Calculations on Mn3Si in Pm-3m with PBEsol yield a mean density of states in a window of roughly ±0.2 eV centred on EF of 1.018 states/eV per atom, a ⟨vF⟩ of 1.989 10⁵ m/s, a DOS spin polarization near EF of 64.52 %, a GH of 78.15 GPa, an aggregate Young's modulus Y (VRH) of 211.1 GPa and a C11 of 268.7 GPa.

Calculations on MoPtZn in P4mm with r2SCAN+SOC yield a mean density of states in a window of roughly ±0.2 eV centred on EF of 0.560 states/eV per atom.

With PBEsol, we obtain for Bi2LaY in R-3m (under biaxial strain of +1% in the (10-10) plane, other dimensions fixed) a mean density of states in a window of roughly ±0.2 eV centred on EF of 0.162 states/eV per atom, a ⟨vF⟩ of 5.876 10⁵ m/s, an E(ε) − E(0) of 2.593 meV per atom and a mean in-plane normal stress in the tension-positive convention of 1.242 GPa.

Calculations on ordered In0.5Ga0.5Bi in Pmm2 (in the unit cell of InGaSb2) with r2SCAN yield a mean density of states in a window of roughly ±0.2 eV centred on EF of 0.365 states/eV per atom and a ⟨vF⟩ of 10.89 10⁵ m/s.

With optB88-vdW, we obtain for Ru4Zn2SnGe in P4/mmm a mean density of states in a window of roughly ±0.2 eV centred on EF of 1.055 states/eV per atom.

With LDA, we obtain for FePtNi in I4mm a mean density of states in a window of roughly ±0.2 eV centred on EF of 0.946 states/eV per atom, a ⟨vF⟩ of 3.516 10⁵ m/s, a DOS spin polarization near EF of -27.51 % and a highest spin moment of any atom of 2.586 μ_B.

With HSE06, we obtain for CsF6HgK in P3m1 (remark: doubtful: the average over energy may be far from the value at the Fermi level itself, and can even change the other way) a mean density of states in a window of roughly ±0.2 eV centred on EF of 0.879 states/eV per atom.

Calculations on HfZrNi4B4 in Cmmm (+3.6% shear strain between [001] and [010]) with PBEsol yield a mean density of states in a window of roughly ±0.2 eV centred on EF of 0.535 states/eV per atom, an E(ε) − E(0) of 7.085 meV per atom and a shear stress of 6.352 GPa.

With r2SCAN, we obtain for CaGaN in P4/nmm a mean density of states in a window of roughly ±0.2 eV centred on EF of 0.139 states/eV per atom, an orientationally averaged unscreened plasma frequency of 4.211 eV, an intraband plasma frequency ωp (E ∥ ab) of 4.979 eV, an intraband plasma energy for polarisation parallel to the c axis of 1.903 eV, an orientation-averaged ρλ product of 25.39 10⁻¹⁶ Ω m² and a basal-plane ρλ of 18.47 10⁻¹⁶ Ω m².

With r2SCAN+SOC, we obtain for ScTi2InC in P4/mmm a mean density of states in a window of roughly ±0.2 eV centred on EF of 0.627 states/eV per atom.

With PBEsol, we obtain for yttrium monotelluride (YTe) in P4/nmm a mean density of states in a window of roughly ±0.2 eV centred on EF of 0.505 states/eV per atom, a ⟨vF⟩ of 5.682 10⁵ m/s, an orientationally averaged unscreened plasma frequency of 4.119 eV, an intraband plasma frequency ωp (E ∥ ab) of 4.615 eV, an intraband plasma energy for polarisation parallel to the c axis of 2.882 eV and an orientation-averaged ρλ product of 18.01 10⁻¹⁶ Ω m².

Calculations on ordered Cs0.5K2.5Bi in P3m1 with PBEsol (remark: doubtful) yield a mean density of states in a window of roughly ±0.2 eV centred on EF of 0.539 states/eV per atom.

Calculations on Au4LaSb in F-43m with r2SCAN (remark: doubtful: the average over energy may be far from the value at the Fermi level itself, and can even change the other way) yield a mean density of states in a window of roughly ±0.2 eV centred on EF of 0.249 states/eV per atom.

With mBEEF, we obtain for AlGaTiZn in Pmmm a mean density of states in a window of roughly ±0.2 eV centred on EF of 0.291 states/eV per atom and a ⟨vF⟩ of 6.590 10⁵ m/s.

With r2SCAN+D3(BJ)-ATM, we obtain for Au3SF2 in Immm a mean density of states in a window of roughly ±0.2 eV centred on EF of 0.220 states/eV per atom.

Calculations on Ba2PdSr3 in Immm ((001) biaxial strain, ε = -1.6%) with HSE06 yield a mean density of states in a window of roughly ±0.2 eV centred on EF of 0.768 states/eV per atom, an E(ε) − E(0) of 2.610 meV per atom and a mean in-plane normal stress in the tension-positive convention of -0.514 GPa.

With HSE06, we obtain for CHf2N3Nb2 in Pmmm a mean density of states in a window of roughly ±0.2 eV centred on EF of 0.299 states/eV per atom.

Calculations on LaIn in Imma with optB88-vdW yield a mean density of states in a window of roughly ±0.2 eV centred on EF of 0.546 states/eV per atom and a ⟨vF⟩ of 4.611 10⁵ m/s.

Calculations on NbSbV2 in Ama2 (in the unit cell of Ti2NbSb) with LAK yield a mean density of states in a window of roughly ±0.2 eV centred on EF of 0.519 states/eV per atom.

With WC, we obtain for AlCCo2Fe in P4/mmm (under biaxial strain of +2% in the (100) plane, other dimensions fixed) a mean density of states in a window of roughly ±0.2 eV centred on EF of 0.787 states/eV per atom, a DOS spin polarization near EF of -40.41 % and a highest spin moment of any atom of 0.807 μ_B.

Calculations on CaLaRu2Sn2 in P4mm with PBEsol yield a mean density of states in a window of roughly ±0.2 eV centred on EF of 0.657 states/eV per atom, a GH of 32.75 GPa, an aggregate Young's modulus Y (VRH) of 85.15 GPa, a C11 of 141.7 GPa, a C12 of 62.92 GPa and a C13 of 34.87 GPa.

Calculations on Ni2PdRuSi2 in P4mm with SCAN yield a mean density of states in a window of roughly ±0.2 eV centred on EF of 0.469 states/eV per atom.

With LAK, we obtain for CPb5Si2 in P3m1 (remark: doubtful) a mean density of states in a window of roughly ±0.2 eV centred on EF of 0.354 states/eV per atom.

With HSE06, we obtain for AuSbSn in F-43m (remark: doubtful) a mean density of states in a window of roughly ±0.2 eV centred on EF of 0.238 states/eV per atom.

With AM05, we obtain for Hf2GaBi3 in P-4m2 a mean density of states in a window of roughly ±0.2 eV centred on EF of 0.464 states/eV per atom.

Calculations on CuGa2Pd in Fm-3m with PBEsol yield a mean density of states in a window of roughly ±0.2 eV centred on EF of 0.224 states/eV per atom, a ⟨vF⟩ of 11.29 10⁵ m/s, a C11 of 139.1 GPa, a C12 of 139.0 GPa, a C44 of 41.56 GPa and an orientationally averaged unscreened plasma frequency of 7.507 eV.

Calculations on MnIrRhSn in Pmmm (on the lattice of MnCoIrSn) with MS-B86bl (remark: doubtful: it relaxed to a cell whose proportions differ from the given one's by over 8%) yield a mean density of states in a window of roughly ±0.2 eV centred on EF of 0.373 states/eV per atom, a ⟨vF⟩ of 3.795 10⁵ m/s, a DOS spin polarization near EF of 28.20 % and a highest spin moment of any atom of 3.883 μ_B.

With r2SCAN, we obtain for HfNb3N4 in Pmmm (on the lattice of HfZr3N4) a mean density of states in a window of roughly ±0.2 eV centred on EF of 0.497 states/eV per atom.

Calculations on RhSn2 in Fm-3m (under biaxial strain of +2% in the (001) plane, other dimensions fixed) with HISS yield a mean density of states in a window of roughly ±0.2 eV centred on EF of 0.304 states/eV per atom, a ⟨vF⟩ of 10.23 10⁵ m/s, an E(ε) − E(0) of 14.01 meV per atom and a mean in-plane normal stress in the tension-positive convention of 5.014 GPa.

With HSE06, we obtain for Ca2MgNSn in P4/mmm (remark: doubtful) a mean density of states in a window of roughly ±0.2 eV centred on EF of 0.269 states/eV per atom.

Calculations on ZrAu4 in I4/m with r2SCAN yield a mean density of states in a window of roughly ±0.2 eV centred on EF of 0.354 states/eV per atom.

Calculations on Ti2Au3 in P4/nmm with LDA yield a mean density of states in a window of roughly ±0.2 eV centred on EF of 0.656 states/eV per atom, a DOS spin polarization near EF of 9.49 % and a highest spin moment of any atom of 0.155 μ_B.